* AgSbSe2 (space group C2/c): r2SCAN+rVV10 distance to the next valence band 0.28 eV
* NaAg2PSe4 (space group I-42m): r2SCAN+rVV10 distance to the next valence band 0.88 eV
* BaIn2ThTe4 (space group No. 10): r2SCAN+rVV10 distance to the next valence band 1.05 eV
* C14H19NO4 (space group No. 2): r2SCAN+rVV10 distance to the next valence band 0.00 eV
* AlSiSe3 (space group P-31m): r2SCAN+rVV10 distance to the next valence band 0.21 eV
* RbGaP4O12 (space group C2/m): r2SCAN distance to the next valence band 0.00 eV
* LiIn5Cl6 (space group No. 12): r2SCAN+rVV10 distance to the next valence band 1.10 eV
* AcSeF (space group No. 194): r2SCAN distance to the next valence band 0.00 eV